Computed values

- WMoC2 (P-3m1), (10-10) surface, 10.1 Å film: DFT (PBE) N(E) within ~0.2 eV of EF 0.377 states/eV per atom
- GaAg2Li (Fm-3m), substitutional Pd on the Ag site, 1/16 substitution: DFT (PBEsol) N(E) within ~0.4 eV of EF 0.272 states/eV per atom
- Al4InP3As2 (R3m), neutral Al monovacancy (site 1 of 4), 40 atoms per supercell: r2SCAN meta-GGA average outward breathing displacement of the defect's nearest neighbours 0.020 Å, largest displacement of a host atom 0.334 Å
- In3ScY2N6 (C2), substitutional C on the N site (site 3 of 3), C doping level: 16.7%: WC (remark: doubtful: the moment doesn't fit the electron count, so bands are partly filled on this k-mesh) theoretical maximum bandgap in the neighbourhood of the Fermi energy 0.949 eV, theoretical HOMO-LUMO gap 0.000 eV
- Pb2Si3Ge5 (Cm): rSCAN N(E) within ~0.4 eV of EF 0.103 states/eV per atom
- BeLiAs (P4/nmm), neutral Li monovacancy, 48-site supercell, all Δμ = 0 relative to the elemental phases: DFT-LDA (remark: doubtful: it includes the strain energy of another functional's geometry) formation enthalpy 1.8 eV
- PtHfSe4 (P-3m1), neutral Cu at an interstitial site, 24 atoms per supercell: rev-vdW-DF2 (remark: doubtful) N(E) within ~0.4 eV of EF 0.188 states/eV per atom
- CsCl-type RhSc, neutral Rh monovacancy, Rh-rich limit, 32-atom supercell: MACE-MPA-0 (machine-learned potential) formation enthalpy 2.4 eV